{"formula": "orthorhombic PdCu5Zn6", "sg": "Cmmm", "case": "(010) face, thickness t = 11.4 Å", "xc": "PBEsol", "vacuum work function [eV]": 4.6}
{"formula": "NaO2", "sg": "Pa-3", "case": "(110) surface, 7.7 Å film", "xc": "PBEsol", "ionization potential [eV]": 3.7}